Formula, Space group, System, Method, Remark, Surface energy per unit area [J/m²]
AlS, R3m, (11-20) surface, r2SCAN+rVV10, -, 1.0
Be2GaF7, R-3, (01-12) surface, r2SCAN, -, 0.4
tetragonal LiHgAsS4 (110) surface, No. 82, -, r2SCAN+rVV10, -, 0.4
tetragonal Zn6Sn3P8 (210) surface, No. 115, -, r2SCAN, -, 0.7
monoclinic Ir2AlSb3Te2 (001) surface, No. 7, -, r2SCAN, may be polar, 0.8
GdNiO2, C2/m, (11-1) surface, r2SCAN+U, -, 0.8
triclinic Hf7TiO16 (010) surface, No. 1, -, r2SCAN, -, 1.4
chalcopyrite-type CuPN2 (101) surface, -, -, r2SCAN+rVV10, may be polar, 2.0
Re3Ni, P63/mmc, "(30-31) surface, no spin", r2SCAN, -, 3.5
hexagonal WRe2C2 (10-15) surface, No. 194, -, r2SCAN, -, 4.0
rhombohedral NF3 (trifluoramine), No. 161, (10-17) facet, r2SCAN+rVV10, -, 0.1
NiV2O6, C2/c, (100) surface, r2SCAN+U, -, 0.6